r2SCAN run on Hf2CuSb3 in P-4m2, no. 115 finished: Vzz at the Hf nucleus = -3.54 ×10²¹ V/m², asymmetry parameter of the electric field gradient at Hf = 0.26, absolute value of the nuclear quadrupole coupling constant of hafnium = 288 MHz, highest pure quadrupole resonance frequency of hafnium = 61.3 MHz, Vzz at the Cu nucleus = 3.56 ×10²¹ V/m², asymmetry parameter of the electric field gradient at Cu = 0.00
r2SCAN run on YNi3P2 in C2/m finished: Vzz at the Y nucleus = -2.27 ×10²¹ V/m², asymmetry parameter of the electric field gradient at Y = 0.57
r2SCAN run on ZnInGa5 in P4/mmm, no. 123 finished: Vzz at the Zn nucleus = -0.46 ×10²¹ V/m², asymmetry parameter of the electric field gradient at Zn = 0.00, absolute value of the nuclear quadrupole coupling constant of zinc = 1.37 MHz, highest pure quadrupole resonance frequency of zinc = 0.411 MHz, Vzz at the In nucleus = 3.39 ×10²¹ V/m², asymmetry parameter of the electric field gradient at In = 0.00
r2SCAN run on HfNiPdZn in I-4m2, no. 119 finished: Vzz at the Zn nucleus = -0.08 ×10²¹ V/m², asymmetry parameter of the electric field gradient at Zn = 0.00, absolute value of the nuclear quadrupole coupling constant of zinc = 0.223 MHz, highest pure quadrupole resonance frequency of zinc = 0.067 MHz